DFT results

Zr4Rh3Au in Imm2
functional: r2SCAN
real dielectric function ε_1(633 nm): 1.2
absorptive part ε_2 of the complex permittivity for 633 nm light: 22

CoRh5 in Pmmm
functional: r2SCAN
PDOS(E_F) of cobalt 3d orbitals per eV per atom of Co: 1.17
PDOS(E_F) of rhodium 4d orbitals per eV per atom of Rh: 1.22

Fr3TeF8 in I-42m
functional: HSE06
maximum absolute site-projected moment within Te spheres: 0.18 Bohr magnetons

CoNi5As in P4/mmm
functional: r2SCAN
V/N: 11.7 A^3/atom

MgHfPdZn in F-43m
functional: r2SCAN
CIELAB lightness: 71
a* coordinate in CIELAB color space: 4
CIELAB b*: 3
chroma C*: 5

PbS in Pnma
functional: r2SCAN+rVV10
lead electric field gradient (V_zz): -13.6 ×10²¹ V/m²
quadrupole asymmetry parameter for lead: 0.22
sulfur electric field gradient (V_zz): -1.44 ×10²¹ V/m²
quadrupole asymmetry parameter for sulfur: 0.06
magnitude of the S quadrupole coupling constant: 2.42 MHz
highest NQR transition frequency for S: 1.21 MHz

YIr2Al10 in Cmcm, 193Ir Mössbauer resonance
functional: r2SCAN
Ir IS vs. Ir metal: 0.18 mm/s

C11H11NO6 in P-1
functional: r2SCAN+rVV10
electron occupation of the 2p subshell per carbon atom: 2.7
centre of gravity of the occupied C 2p states with respect to the top of the valence band: -4.35 eV
electron occupation of the 1s subshell per hydrogen atom: 0.6
centre of gravity of the occupied H 1s states with respect to the top of the valence band: -5.02 eV
electron occupation of the 2p subshell per oxygen atom: 4.6
centre of gravity of the occupied O 2p states with respect to the top of the valence band: -3.41 eV